Within HSE, Ge at an interstitial site in Si (total magnetic moment 0 μB for q = +2 and 1 μB for q = +1) (remark: one charge is never the lowest (negative U)) is found to have a configuration coordinate displacement ΔQ for the +2/+1 transition of 3.20 amu^½ Å and a largest atomic displacement between the +2 and +1 charge states of 0.35 Å.